According to r2SCAN meta-GGA, tetragonal Nb5PdPt4 in P4/mmm, #123 (remark: metallic, and in good metals electrons carry most of the heat) has a B/G of 2.10, a vl of 5.30 km s⁻¹, a transverse wave speed cT of 2.86 km s⁻¹, a mean sound velocity vm of 3.19 km s⁻¹, a Debye temperature (ΘD) of 376 K and a κL,min of 0.96 W/(m K).